Computed values

CaLaTe$_{2}$ (R$\bar{3}$m); r2SCAN+rVV10; N_3d(E$_{F}$) of Ca in states/(eV·Ca atom): 0.26; N_5d(E$_{F}$) of La in states/(eV·La atom): 1.18; N_4f(E$_{F}$) of La in states/(eV·La atom): 0.17; N_5s(E$_{F}$) of Te in states/(eV·Te atom): 0.003; N_5p(E$_{F}$) of Te in states/(eV·Te atom): 0.069
BaMgPd$_{2}$ (R$\bar{3}$m); r2SCAN meta-GGA; N_5d(E$_{F}$) of Ba in states/(eV·Ba atom): 0.55; N_4d(E$_{F}$) of Pd in states/(eV·Pd atom): 0.12
Sr$_{2}$Ir$_{2}$O$_{7}$ (Fd$\bar{3}$m); r2SCAN meta-GGA; N_4d(E$_{F}$) of Sr in states/(eV·Sr atom): 0.067; N_5d(E$_{F}$) of Ir in states/(eV·Ir atom): 1.04; N_2p(E$_{F}$) of O in states/(eV·O atom): 0.50
ErRuSi (Pnma); r2SCAN meta-GGA; N_5d(E$_{F}$) of Er in states/(eV·Er atom): 0.71; N_4d(E$_{F}$) of Ru in states/(eV·Ru atom): 0.81; N_3p(E$_{F}$) of Si in states/(eV·Si atom): 0.49
CoPdP (P4/nmm); r2SCAN meta-GGA; N_3d(E$_{F}$) of Co in states/(eV·Co atom): 0.37; N_4d(E$_{F}$) of Pd in states/(eV·Pd atom): 0.13; N_3p(E$_{F}$) of P in states/(eV·P atom): 0.12
LaSnSb$_{3}$ (Pbcm); r2SCAN+rVV10; N_5d(E$_{F}$) of La in states/(eV·La atom): 0.28; N_4f(E$_{F}$) of La in states/(eV·La atom): 0.090; N_5s(E$_{F}$) of Sn in states/(eV·Sn atom): 0.048; N_5p(E$_{F}$) of Sn in states/(eV·Sn atom): 0.25; N_5s(E$_{F}$) of Sb in states/(eV·Sb atom): 0.037; N_5p(E$_{F}$) of Sb in states/(eV·Sb atom): 0.35
ordered Ba$_{0.5}$Sr$_{0.5}$Au$_{2}$ (Immm); r2SCAN meta-GGA; N_5d(E$_{F}$) of Ba in states/(eV·Ba atom): 0.37; N_4d(E$_{F}$) of Sr in states/(eV·Sr atom): 0.26; N_5d(E$_{F}$) of Au in states/(eV·Au atom): 0.040
CoPd$_{2}$Ag (R$\bar{3}$m); r2SCAN meta-GGA; N_3d(E$_{F}$) of Co in states/(eV·Co atom): 1.43; N_4d(E$_{F}$) of Pd in states/(eV·Pd atom): 0.58; N_4d(E$_{F}$) of Ag in states/(eV·Ag atom): 0.041
Ba2AuGe (Cmcm); r2SCAN meta-GGA; N_5d(E$_{F}$) of Ba in states/(eV·Ba atom): 0.61; N_5d(E$_{F}$) of Au in states/(eV·Au atom): 0.020; N_4s(E$_{F}$) of Ge in states/(eV·Ge atom): 0.027; N_4p(E$_{F}$) of Ge in states/(eV·Ge atom): 0.31
Zr$_{3}$Ru$_{5}$Si$_{2}$ (P4/mbm); r2SCAN meta-GGA; N_4d(E$_{F}$) of Zr in states/(eV·Zr atom): 0.11; N_4d(E$_{F}$) of Ru in states/(eV·Ru atom): 0.22; N_3p(E$_{F}$) of Si in states/(eV·Si atom): 0.080
Nb2VIr (P42/mmc); r2SCAN meta-GGA; N_4d(E$_{F}$) of Nb in states/(eV·Nb atom): 0.50; N_3d(E$_{F}$) of V in states/(eV·V atom): 1.08; N_5d(E$_{F}$) of Ir in states/(eV·Ir atom): 0.38
Ti$_{2}$Nb$_{6}$Ru (C2/m); r2SCAN meta-GGA; N_3d(E$_{F}$) of Ti in states/(eV·Ti atom): 1.25; N_4d(E$_{F}$) of Nb in states/(eV·Nb atom): 0.96; N_4d(E$_{F}$) of Ru in states/(eV·Ru atom): 0.38
CaPd3PtB (P6/mmm); r2SCAN meta-GGA; N_3d(E$_{F}$) of Ca in states/(eV·Ca atom): 0.15; N_4d(E$_{F}$) of Pd in states/(eV·Pd atom): 0.15; N_5d(E$_{F}$) of Pt in states/(eV·Pt atom): 0.43; N_2p(E$_{F}$) of B in states/(eV·B atom): 0.28
Pt$_{7}$InGe$_{2}$Bi$_{2}$ (I4/mmm); r2SCAN meta-GGA; N_6p(E$_{F}$) of Bi in states/(eV·Bi atom): 0.50
La4RhPt2 (C2/m); r2SCAN meta-GGA; N_5d(E$_{F}$) of La in states/(eV·La atom): 0.81; N_4f(E$_{F}$) of La in states/(eV·La atom): 0.084; N_4d(E$_{F}$) of Rh in states/(eV·Rh atom): 0.18; N_5d(E$_{F}$) of Pt in states/(eV·Pt atom): 0.10
Sc$_{4}$Ni$_{2}$ZnGa (R$\bar{3}$m); r2SCAN meta-GGA; N_3d(E$_{F}$) of Sc in states/(eV·Sc atom): 0.61; N_3d(E$_{F}$) of Ni in states/(eV·Ni atom): 0.56; N_3d(E$_{F}$) of Zn in states/(eV·Zn atom): 0.010; N_4s(E$_{F}$) of Ga in states/(eV·Ga atom): 0.028; N_4p(E$_{F}$) of Ga in states/(eV·Ga atom): 0.39